We ran HSE06 on carbon on the silicon site neighboring magnesium on the silicon site in alpha-quartz SiO2 (charge-state-specific ground-state geometry) (remark: the supercell may bias an open shell's anisotropy; not checked against measurements) and found that its (-1/-2) charge transition level above the VBM at -1.5% hydrostatic volume change is 3.364 eV, its (-1/-2) charge transition level above the VBM at +1.5% hydrostatic volume change is 3.495 eV, its thermodynamic transition level ε(-1/-2) relative to the valence band maximum under -2% biaxial strain in the (001) plane is 3.256 eV, its thermodynamic transition level ε(-1/-2) relative to the valence band maximum under +2% biaxial strain in the (001) plane is 3.603 eV, its (-1/-2) charge transition level above the VBM at -1% strain under uniaxial stress along [100], most favorable defect orientation is 3.364 eV and its (-1/-2) charge transition level above the VBM at +1% strain under uniaxial stress along [100], most favorable defect orientation is 3.441 eV.